Computed values

When Al on Zr's site next to La on Zr's site in monoclinic ZrO2 in P21/c (charge -1, spin 1/2, about C1 symmetry, nucleus: Zr with 7 O at 2.08 to 2.22 Å, 3.1 Å from the atom with the most spin) is calculated with DD-PBE0 on HSE06 geometries (remark: this charge is never the stable one; the isotropic part is numerically unsure by about 3 MHz; the isotropic part lacks core polarization), the isotropic ⁹¹Zr hyperfine coupling a is 5.52 MHz.